r²SCAN gives pentlandite Co8FeS8 an average spin moment per Co atom including induced moments of 0.13 μB and an average spin moment per Fe atom including induced moments of 0.09 μB.
r²SCAN gives YRu3Si2 [P6/mmm] an average spin moment per Ru atom including induced moments of 0.32 μB.
r²SCAN gives ScCo4P2 [P4_2/mnm] (remark: With all its spins parallel, the crystal lies 17 meV per spin above this order in r2SCAN, which is far less than in the model. So its spins don't follow the model, and none of these values can be relied on) an average spin moment per Co atom including induced moments of 0.97 μB.
r2SCAN+rVV10 gives Ni(IO3)2·2H2O [Pbca] an average spin moment per Ni atom including induced moments of 2 μB.
r2SCAN+U+rVV10 gives Rb2CoBr2F2 [C2/m] an average spin moment per Co atom including induced moments of 3 μB.
r²SCAN predicts that V6MnAl [Amm2] has an average spin moment per Mn atom including induced moments of 1.78 μB.
r²SCAN gives Ca2RhF8 [C2/m] an average spin moment per Rh atom including induced moments of 1 μB.
r²SCAN gives Ti2IrAu2 [Cmmm] an average spin moment per Ti atom including induced moments of 0.63 μB.